First-principles data

Al2Ag2S3Te (C2), +1.6% uniaxial strain along [001]
functional: MS-PBEl
average volume per atom: 23.8 A^3/atom

W4HfSi3C8 (P3m1), +1.5% biaxial strain in the (0001) plane
functional: DFT (PBEsol)
calculated band gap: 0.00 eV